First-principles data

At the DFT-PBEsol level, F3NaSn [R3c] shows an energy of formation of -2.4 eV/atom. At the r²SCAN+rVV10 level, SrCdBiSb [I4/mmm] shows an energy of formation of -0.7 eV/atom.